1. Al3Ca3PtSn2, thin (10-10)-oriented layer, ≈12-Å-thick layer, indices in the ordered crystal's lattice basis: DFT-PBEsol cell parameter a 4.379 Å, unit-cell parameter b 7.224 Å, mean NN distance 2.809 Å, distance between the outermost atomic planes 11.33 Å
2. BrClI10Mn4 in #44: rev-vdW-DF2 (remark: doubtful: the cell and its end members may not have kept one structure) mixing enthalpy with respect to Amm2 Mn2ClI5 and Amm2 Mn2BrI5 -0.047 meV per atom